According to optB86b-vdW, monolayer PtSSe on monolayer PtS2, S-Pt-Se from the bottom, in AbC CbA stacking (stacking listed bottom to top, anions in uppercase, layers strained to a common in-plane lattice constant) (remark: not checked against measurements; sensitive to the choice of valence shells) has a ΔE vs. AbC AcB stacking of 118.26 meV per unit cell and a van der Waals gap (distance between facing atomic planes) of 3.634 Å.